DFT results

Task: estimate the r²SCAN+rVV10 result for a free-standing (100) slab of tetragonal (P42/nmc) HfO2 with 7 cation layers (hkl relative to a 3.6 Å × 3.6 Å × 5.2 Å cell, unpassivated) (remark: not checked against measurements; the k-mesh can miss a band edge).
Answer: ionisation potential averaged over the two faces 5.66 eV, mean electron affinity of the two faces 1.60 eV and theoretical E_gap (counting any surface states) 4.06 eV

Q: What does r²SCAN+rVV10 give for a Pca2_1 Hf0.5Zr0.5O2 (100) slab in vacuum (6 cation layers) (Ps along c, interleaved Hf and Zr atomic layers, nothing adsorbed) (remark: the same calculation in HSE06 missed its lab check; the k-mesh can miss a band edge)?
A: The ionization energy from the bulk VBM at the positive polar surface is 7.79 eV and the IP (bulk VBM, P⁻ surface) is 7.98 eV.

Q: What does r²SCAN+rVV10 give for a free-standing (110) slab of tetragonal (P42/nmc) ZrO2 with 6 cation layers (indexed with a = 3.6 Å, b = 3.6 Å, c = 5.2 Å, coverage of 2 NH3 per 26 Å² on each surface) (remark: not checked against measurements; it may have no barrier to the lower form; sensitive to the arrangement of H; only metastable; the k-mesh can miss a band edge)?
A: The ionisation potential averaged over the two faces is 5.00 eV, the mean electron affinity of the two faces is 0.77 eV and the theoretical E_gap (counting any surface states) is 4.23 eV.